Simulation summary

Compound	System	Functional	Remark	¹⁷O QCC (C_Q) [MHz]	Asymmetry parameter η of the electric field gradient tensor
amorphous In-Ga-Zn oxide (In:Ga:Zn = 1:2:1)	O atom (bonded to 1 In and 2 Ga; to 2 In and 2 Ga without the defect; 3.07 Å from the defect) at an O vacancy with one H 2.3 Å away (charge -1; as H on metal; the missing O was bonded to 1 In, 2 Ga and 1 Zn; the metals nearest to the vacant site are Ga at 1.6 Å, In at 1.7 Å, Ga at 2.5 Å, Zn at 2.6 Å and In at 3.7 Å)	DFT (r2SCAN)	such values missed their lab check; a learned potential made the glass; metals trap two of the electrons, and in HSE06 such forms are almost never as stable as charge +1	4.20	0.53